DFT results

At the PBEsol level, IrPtCo6Si4 [Pm] ((001) biaxial strain, ε = -1%) shows a volume of 11.2 Å³ per atom.
At the BEEF-vdW level, Ca2Au3Ga [R-3m] shows a density of states within about 0.2 eV of the Fermi level of 0.500 states/eV per atom.
According to TASK, Y6WO12 [R-3] (+1% axial strain in the [0001] direction) (remark: doubtful) has a mean electron effective mass of 7.53 electron masses.
At the PBEsol level, LaYAl2O6 [Imm2] shows a volume of 10.5 Å³ per atom.
According to PBE0, InGa3PSb3 [Amm2] (-3% biaxial strain in the (100) plane) has an onset of strong absorption (10 per μm) of 2.631 eV, a reflectance at 589 nm of 32.93 %, a refractive index at 589 nm of 3.686, a refractive index at 193 nm of 1.692 and an extinction coefficient at 193 nm of 2.985.
At the PBEsol level, GaBSi4As2 [I-4] (on the lattice of GaBSi4P2) shows a density of states within about 0.2 eV of the Fermi level of 0.054 states/eV per atom.
At the r2SCAN+D3(BJ) level, C2H4P4 [Cc] (at 3 GPa) shows a hole mass (harmonic mean over directions) of 1.108 m_e.
At the r2SCAN level, In3P2Sb [I4/mmm] (at 1 GPa) shows a lattice constant a of 4.041 Å, a lattice constant c of 16.96 Å, a density of 6.335 g/cm³, a mean distance to the nearest neighbour of 2.719 Å, a shortest distance from Sb to its first shell of neighbours of 2.857 Å and a longest distance from Sb to its first shell of neighbours of 2.987 Å.